Li2(OH)I [Pnma, No. 62], F_O defect, at the defect's most favorable μ limit by r2SCAN with HSE06 band edges → formation energy with Fermi level in mid gap 3.07 eV
orthorhombic CaZrO3 [Pnma, No. 62], Li_Ca defect, at the defect's most favorable μ limit by r2SCAN with HSE06 band edges → formation energy with Fermi level in mid gap 0.06 eV
CaAgP [P-62m, No. 189], P_i defect, at the defect's most favorable μ limit by r2SCAN with HSE06 band edges (remark: further charges may be stable) → formation energy with Fermi level in mid gap 2.39 eV
GeS2 [P4_2/nmc, No. 137], Ga_Ge defect, at the defect's most favorable μ limit by r2SCAN+rVV10 with HSE06 band edges (remark: further charges may be stable) → formation energy with Fermi level in mid gap 0.28 eV